DFT results

formula; symmetry; case; method; computed lowest direct bandgap [eV]
triclinic In4S2Te3Se; P1; -2% equibiaxial strain in (010); DD-RSH-CAM; 2.055
monoclinic LaBrClI; Pm; applied [100]–[010] shear of +3.38%; DSH; 4.757